First-principles data

Q: What does rev-vdW-DF2//r²SCAN+rVV10 give for the reaction O-Mn(iPr-amd)* + H2O + H2O → O-Mn(OH)* + HiPr-amd + H2O (co-reactant's ligand exchange; following O-H* + Mn(iPr-amd)2 → O-Mn(iPr-amd)* + HiPr-amd; the grafted Mn is bonded to one O and one OH of the surface; iPr-amd = N,N'-diisopropylacetamidinato) on α-cristobalite SiO2(101) terminated by 4.9 non-geminal single silanol groups per nm² (1.63 nm² supercell) (remark: not checked against measurements)?
A: The co-adsorption energy of both molecules before reaction (negative if bound) is -1.14 eV, the reaction energy (from the separated reactants to the separated products) is 0.59 eV, the reaction energy (from the separated reactants to the separated products, at the best site found) is 0.42 eV, the reaction energy (from the separated reactants to the adsorbed products, before desorption) is -1.33 eV and the desorption energy of both gaseous products is 1.92 eV.